r2SCAN predicts that an O atom (bonded to 2 In and 1 Zn; to 2 In, 1 Ga and 1 Zn without the defect; 2.94 Å from the defect) at an O vacancy (charge 0; the missing O was bonded to 1 In and 1 Ga; nearest metals In at 1.6 Å, Ga at 1.6 Å, In at 3.2 Å, Zn at 3.6 Å and Ga at 3.8 Å) in InGaZnO4 (amorphous, low density, 4.75 g/cm³) (remark: not checked against measurements; a learned potential made the glass; with the core hole its sign may differ) has an initial-state O 1s core-level binding energy shift relative to the O average in the defect-free film of -0.02 eV and an initial-state contribution to the O 1s binding energy shift, referenced to the same atom with no defect present of -0.14 eV.